DFT results

An H atom (neighbours Zn at 1.71 Å (which has 3 O), In at 1.80 Å (5 O); nearest O at 2.66 and 2.69 Å) at interstitial H (charge -1; as H on metal; nearest metals Zn at 1.7 Å, In at 1.8 Å, Zn at 2.9 Å, Ga at 3.2 Å and In at 3.4 Å) in amorphous InGaZnO₄ quenched at 270 K/ps was studied in HSE06 on r2SCAN geometries (remark: such values missed their lab check, which had only other elements; a learned potential made the glass; usually not the lowest form at this charge; includes a lasting rearrangement of the glass), where its ²H quadrupole coupling C_Q (eQV_zz/h) equals 0.091 MHz and its quadrupole asymmetry parameter η equals 0.01.